First-principles data

According to r2SCAN on r2SCAN+rVV10 geometries, a vacuum-separated ZrO2 (101) slab containing 6 cation planes and constructed from the tetragonal structure (space group P42/nmc) (indexed on a 3.6 × 3.6 × 5.2 Å cell, bare, doped with 2 Dy for Zr and 1 O vacancy per 45 Å² cell, dopants in the second cation layer) (remark: the same calculation in r2SCAN+rVV10 missed its lab check; the doped film is only metastable with the dopants in the middle) has an E(Dy at site) − E(Dy at mid-film), negative if favorable of -0.444 eV per Dy.